First-principles data

Q: What does DFT-LDA give for TiCu₄Al₃ intermetallic (P4/mmm)?
A: The near-Fermi-level density of states (DOS, window half-width ≈ 0.2 eV) is 0.336 states/eV per atom.

Task: estimate the SevenNet-l3i5 (machine-learned potential) result for Cd2Ge2PSbAs2 (C2).
Answer: volume 27.0 Å³/atom

Q: What does r2SCAN meta-GGA give for Ga3Al2P2Sb3 (R3m) (on the lattice of Ga3Al2As2Sb3) (remark: without LO-TO splitting)?
A: The highest optical phonon frequency at Γ is 409 cm-1.

Q: What does vdW-DF-cx give for Pd4AuIn (C2/m) (remark: doubtful: it includes the strain energy of another functional's geometry)?
A: The formation energy is -0.32 eV per atom.

Task: estimate the vdW-DF3-opt1 result for LaIrH6 (R-3m).
Answer: volume 9.1 Å³/atom

Q: What does HISS give for CaZr₂Ni₂ intermetallic (I4/mmm) (remark: without LO-TO splitting)?
A: The highest optical phonon frequency at Γ is 259 cm-1.

Q: What does r2SCAN meta-GGA give for Ca₂AuPd intermetallic (P4/mmm)?
A: The crystal density is 7.063 g/cm3, the mean NN distance is 3.082 Å, the unit cell dimension a is 5.013 Å, the lattice constant c is 3.588 Å and the average Pd-site bond length (8 nearest neighbors) is 3.082 Å.

Task: estimate the HSE06 hybrid DFT result for Ca2ScSe3 (Immm).
Answer: near-Fermi-level density of states (DOS, window half-width ≈ 0.2 eV) 0.315 states/eV per atom, Voigt–Reuss–Hill shear modulus 41.31 GPa, Young's modulus E in the Hill approximation 101.2 GPa, isotropic Poisson ratio (VRH) 0.224, longitudinal sound velocity vl (polycrystalline) 5.245 km/s and S-wave velocity of the polycrystalline material 3.126 km/s